Simulation summary

Compound  Space group  System  Method  Result
GaAlZn2Y  Pmm2, no. 25  -  r²SCAN  DOS near EF (about ±0.4 eV) 0.226 states/eV per atom; total-energy difference E − E(ordered Pma2) -2.082 meV per atom
TiHfAsSb  P63mc, no. 186  -  rev-vdW-DF2  DOS near EF (about ±0.4 eV) 0.700 states/eV per atom
Ba4Zr3Te10  I4/mmm  -  vdW-DF2  DOS near EF (about ±0.4 eV) 0.233 states/eV per atom
TiHf3C2S2  P-3m1, no. 164  ordered, space group P-3m1, 20% unlike pairs  r²SCAN  DOS near EF (about ±0.4 eV) 0.232 states/eV per atom; total-energy difference E − E(ordered P3m1) -0.082 meV per atom
CrPd5Te  P4/mmm  at 4 GPa  GGA-PBEsol  DOS near EF (about ±0.4 eV) 0.768 states/eV per atom; largest on-site spin moment 3.182 μ_B
Hf5MoC6  C2/m  -  r²SCAN  DOS near EF (about ±0.4 eV) 0.276 states/eV per atom
AlPt12Si3  P4/mmm, no. 123  -  r²SCAN  DOS near EF (about ±0.4 eV) 0.372 states/eV per atom
Ag3BiO4  Amm2  -  HISS+SOC  DOS near EF (about ±0.4 eV) 0.140 states/eV per atom